Computed values

Within HSE06, CuZnSn2O6 (R3) (remark: doubtful: the cell's symmetry or starting geometry may have kept it from a lower structure) is found to have a calculated band gap of 0.00 eV. Within HSE06+D3(BJ), Ge3Ga3Sb3SeS2 (P31m) is found to have a calculated band gap of 0.71 eV.